DFT results

zinc-blende Ge0.5Si0.5 [F-43m, no. 216], Ge-site Mn
functional: r²SCAN
Bader charge on Mn for defect charge state q = +1: 0.41 e
Bader charge on Mn for defect charge state q = 0: 0.45 e
Bader charge on Mn for defect charge state q = -1: 0.47 e
Bader charge on Mn for defect charge state q = -2: 0.49 e